Simulation summary

TlInCl6 (thallium indium chloride) (C2) by DFT (LDA) (remark: doubtful: it includes the strain energy of another functional's geometry) → heat of formation -1.1 eV atom⁻¹
Cs2TlSb (Imm2) by PBEsol+D3(BJ) (remark: doubtful: it includes the strain energy of another functional's geometry) → heat of formation -0.3 eV atom⁻¹
intermetallic V6FeIr (Pm-3) by r2SCAN+rVV10 → heat of formation -0.3 eV atom⁻¹
spinel VMg2O4 by DFT (LDA) (remark: doubtful: it includes the strain energy of another functional's geometry) → heat of formation -2.9 eV atom⁻¹
CuGe2P3 (Cc) by GAM (remark: doubtful: it includes the strain energy of another functional's geometry) → heat of formation 0.0 eV atom⁻¹
SrP3 (strontium phosphide) (C2/m) by MACE-MPA-0 (machine-learned potential) → heat of formation -0.7 eV atom⁻¹
intermetallic RuCu6Ni2 (Immm) by DFT-PBEsol → heat of formation 0.2 eV atom⁻¹
YFeB (yttrium iron boride) (P4/nmm) by rev-vdW-DF2 (remark: doubtful: it includes the strain energy of another functional's geometry) → heat of formation -0.4 eV atom⁻¹
Sr2CsO6I (R3) by SevenNet-0 (machine-learned potential) → heat of formation -1.7 eV atom⁻¹
ZrSn3O8 (zirconium tin oxide) (I-42m) by MS2 (remark: doubtful: it includes the strain energy of another functional's geometry) → heat of formation -2.1 eV atom⁻¹
intermetallic TaNb6Ru7 (C2/m) by DFT-PBEsol → heat of formation -0.3 eV atom⁻¹
CrSb3S8 (R-3m) by revTPSS (remark: doubtful: it includes the strain energy of another functional's geometry) → heat of formation -0.3 eV atom⁻¹
intermetallic RhCu5 (P4/mmm) by DFT-r2SCAN → heat of formation 0.0 eV atom⁻¹
KAl2NbO6 (potassium aluminum niobium oxide) (C2/c) by DFT-PBEsol → heat of formation -2.7 eV atom⁻¹
intermetallic MnFe2Ni3 (Amm2) by DFT-PBEsol → heat of formation 0.0 eV atom⁻¹
intermetallic Ti12Sn3Pb (Imm2) by DFT-HSE06 (remark: doubtful: it includes the strain energy of another functional's geometry) → heat of formation -0.3 eV atom⁻¹